With r2SCAN+rVV10, we obtain for SrGe2P2 [R-3m] (at 300 K) a phonon thermal conductivity in the a direction inside one 100 nm grain of 5.6 W m⁻¹ K⁻¹, a b-axis lattice thermal conductivity of a single 100 nm grain of 5.6 W m⁻¹ K⁻¹ and a grain-interior phonon thermal conductivity parallel to c at 100 nm grain size of 2.3 W m⁻¹ K⁻¹.